Formula	System	Functional	Remark	E_seg at the most stable segregation site, relative to a substitutional site in bulk NiSi (negative if bound) [eV]
aluminum substituted on an Si site at the coincidence interface of Pnma NiSi(010) with bilayer graphene	one solute atom per 1.13 nm², matched at 4:21 surface cells, rotated by 12.6°, graphene strained by 2.4% and 1%	r2SCAN+rVV10	not checked against measurements; an idealized interface, with no sites tried inside the graphene	-0.36